the elementary step Ir(CH₂CHCH₂)₂* + O* → Ir(CH₂CHCH₂)(CH₂CHCH)* + OH* on Ir(111) was studied in rev-vdW-DF2 (remark: this method missed its lab check), where its activation barrier from the separately adsorbed reactants equals 1.13 eV.

Within r²SCAN+rVV10//rev-vdW-DF2, the surface step Rh(CH₂CHCH₂)* + O* → Rh* + CH₂CH(CH₂)O* on the Rh(100) surface (remark: the same calculation in rev-vdW-DF2 missed its lab check; the saddle is only one stage's, and another may be higher; DFT didn't follow the whole path) is found to have an activation barrier from the separately adsorbed reactants of 1.71 eV.